Mg4Zn11BeS16 (I-42m)
functional: r²SCAN
net spin moment: 0.00 Bohr magnetons per atom

MnPd2Al4 (R-3m)
functional: r²SCAN
net spin moment: 0.00 Bohr magnetons per atom

2H-WSe2 (P6_3/mmc)
functional: optB88-vdW
net spin moment: 0.00 Bohr magnetons per atom

BaMgPb (P4/nmm)
functional: r²SCAN+rVV10
net spin moment: 0.00 Bohr magnetons per atom

LiMg6NiO8 (I4/mmm)
functional: r²SCAN+U
net spin moment: 0.06 Bohr magnetons per atom

NaVO2 (R-3m)
functional: r²SCAN
remark: the magnetic order is undecided
net spin moment: 0.00 Bohr magnetons per atom

Hf4NiRh (F-43m)
functional: r²SCAN
net spin moment: 0.00 Bohr magnetons per atom

NbCoRu (Imma)
functional: r²SCAN
net spin moment: 0.61 Bohr magnetons per atom